Calculated properties

## Hf2TiGeO8 [#21]
HSE06 results
computed minimum direct energy gap: 4.704 eV

## Ge2In2STe4 [#164], keeping the Sn2In2STe4 lattice
HSE06 results
computed minimum direct energy gap: 0.669 eV